Q: What does r2SCAN give for potassium zirconate (C2/m)?
A: The ρ is 3.89 g/cm³, the energy above the lowest-energy combination of other phases is -28 meV per atom and the cohesive energy is 5.34 eV atom⁻¹.
When K2ZrO3 (Pnma) is measured, the density is 3.3 g/cm³ (single crystal, X-ray density, X-ray diffraction).